DFT results

crystal, space group, system, method, remark, result
tetragonal Ba₂ZrTiO₆, No. 123, "+3% shear, axes [001] and [110]", DFT (PBE), -, hole eff. mass (directional harmonic avg.) 1.270 m_0; ΔE vs. the undeformed cell 3.964 meV atom⁻¹; σ_shear 2.988 GPa
BaSnTi2O6, Amm2, -, RPBE, doubtful: it relaxed to a cell whose proportions differ from the given one's by over 8%, hole eff. mass (directional harmonic avg.) 1.578 m_0
CaH4ZnO4, -, "sheet, +0.5% biaxial strain in its plane", rev-vdW-DF2, doubtful, hole eff. mass (directional harmonic avg.) 1.262 m_0
K2TaNbO6, Pm, -, BLYP, doubtful, hole eff. mass (directional harmonic avg.) 1.504 m_0